Within PBEsol on HSE06 geometries, Os at the Al position (Os_{Al}) in w-AlN (charge +2, spin 1/2, about Cs symmetry, nucleus: N with 3 Al at 1.95 to 1.96 Å and 1 Os at 2.01 Å, 2.01 Å from the atom with the most spin) is found to have an isotropic ¹⁴N hyperfine coupling a of -0.38 MHz, an axial ¹⁴N hyperfine coupling b (A∥ = a + 2b) of 3.64 MHz, a quadrupole coupling eQVzz/h of ¹⁴N of 2.36 MHz and a net spin on the atom (in its Voronoi cell) of 0.066 electrons.